{"compound": "rhombohedral CsFe(CO3)2", "space_group": "R-3", "method": "r2SCAN, for its lowest face", "surface formation energy per unit area [J m⁻²]": 0.31, "surface IP [eV]": 6.08}